DFT results

Task: estimate the B2GP-PLYP-D3(BJ)//ωB97X-D3(BJ) result for Ru(CO)3(NH3) → Ru(CO)2(NH3) + CO (gas phase) (remark: not checked against measurements).
Answer: BDE at 0 K 1.75 eV

Task: estimate the ωB97M-V//ωB97X-D3(BJ) result for the AsFCl + F channel of gas-phase AsF2Cl dissociation (remark: not checked against measurements).
Answer: BDE at 0 K 4.73 eV